crystal, system, theory, remark, result
homogeneous gas-phase protolytic reaction between Nb(OH)₂F₃ and H₂O producing Nb(OH)₃F₂ and HF, -, ωB97M-V//ωB97X-D3(BJ), -, Eckart tunneling factor at the highest transition state (100 °C) 1; Eckart tunneling factor at the highest transition state (200 °C) 1; Eckart tunneling factor at the highest transition state (300 °C) 1; Eckart tunneling factor at the highest transition state (400 °C) 1
"dissociation of adsorbed MoO₂Br₂ into adsorbed MoOBr₂ and O on I-covered, Si-terminated tetragonal MoSi₂(112) (5.6 I nm⁻²)", 1.24 nm² surface supercell, harmonic transition-state theory on r²SCAN+rVV10//rev-vdW-DF2, "the same calculation in rev-vdW-DF2 missed its lab check on clean surfaces' barriers; the surface itself rearranges; the layer rearranges into a higher form than its reference, and a lower one may exist; the barrier may be too high, as the path starts above the reactants' lowest state; the search may have missed a lower arrangement of the layer; may be too fast, as any rise to the separated fragments isn't counted", log10 of the forward rate constant in s⁻¹ (200 °C) 0.0; log10 of the forward rate constant in s⁻¹ (300 °C) 2.3; log10 of the forward rate constant in s⁻¹ (400 °C) 3.9